HfFeOs2Al2 (P-3m1)
functional: r²SCAN
density: 12.71 g/cm³
cohesive energy: 6.18 eV/atom
states at Fermi level: 0.352 per eV per atom

BaGe4O9 (P321)
functional: r²SCAN
density: 5.10 g/cm³
energy above competing phases: -35 meV/atom
cohesive energy: 5.18 eV/atom
experiment: BaGe4O9 (hexagonal): density 5.09 g/cm³

Pd3Se (Cmcm, No. 63)
functional: r²SCAN
density: 9.89 g/cm³
energy above competing phases: 21 meV/atom
states at Fermi level: 0.26 per eV per atom

BaSb2Te4 (Cmcm, No. 63)
functional: r2SCAN+rVV10
density: 5.96 g/cm³
energy above competing phases: 67 meV/atom
cohesive energy: 3.16 eV/atom

RbSi5P3 (Pmmn, No. 59)
functional: r2SCAN+rVV10
density: 2.60 g/cm³
energy above competing phases: 15 meV/atom
cohesive energy: 4.24 eV/atom

Ta2Ir3Zn2 (I4/mmm, No. 139)
functional: r²SCAN
density: 17.00 g/cm³
energy above competing phases: 77 meV/atom
cohesive energy: 6.22 eV/atom
states at Fermi level: 0.57 per eV per atom

3C-silicon carbide
functional: r2SCAN+rVV10
density: 3.23 g/cm³
energy above competing phases: -318 meV/atom
cohesive energy: 6.59 eV/atom
experiment: density 3.2 g/cm³ (3C, 300 K), cohesive energy 1239.9 kJ/mol (3C, 298 K, enthalpy of atomisation from thermochemical data)

face-centered cubic cobalt
functional: r²SCAN
density: 9.03 g/cm³
energy above competing phases: 6 meV/atom
cohesive energy: 4.73 eV/atom
states at Fermi level: 0.62 per eV per atom
experiment: density 8.8 g/cm³ (fcc, 298 K), cohesive energy 440 kJ/mol (fcc, heat of atomization at 298 K)

PaOs2Si2 (I4/mmm, No. 139)
functional: r²SCAN
density: 13.35 g/cm³
energy above competing phases: -38 meV/atom
cohesive energy: 7.15 eV/atom
states at Fermi level: 0.54 per eV per atom

SrMgTe2 (P-3m1, No. 164)
functional: r2SCAN+rVV10
density: 4.87 g/cm³
energy above competing phases: 67 meV/atom
cohesive energy: 3.66 eV/atom

MgRu3Os3Al2Si7 (P-1, No. 2)
functional: r2SCAN+rVV10
density: 8.50 g/cm³
energy above competing phases: 2 meV/atom
cohesive energy: 6.13 eV/atom

PbIn16Se7S16 (C2, No. 5)
functional: HSE
density: 4.10 g/cm³
energy above competing phases: 53 meV/atom

Ba4AsTe2Br (Cmmm)
functional: r2SCAN+rVV10
density: 4.85 g/cm³
energy above competing phases: 11 meV/atom
cohesive energy: 4.30 eV/atom

Au3Ge2P4 (C2/c, No. 15)
functional: r²SCAN
density: 8.11 g/cm³
energy above competing phases: 24 meV/atom
cohesive energy: 3.65 eV/atom
states at Fermi level: 0.28 per eV per atom

VAl2Ge (I4/mmm, No. 139)
functional: r²SCAN
density: 4.98 g/cm³
energy above competing phases: 98 meV/atom
cohesive energy: 4.11 eV/atom
states at Fermi level: 0.17 per eV per atom

CsPt4Te2 (Cmmm, No. 65)
functional: r²SCAN
density: 11.20 g/cm³
energy above competing phases: 164 meV/atom
cohesive energy: 4.31 eV/atom
states at Fermi level: 0.90 per eV per atom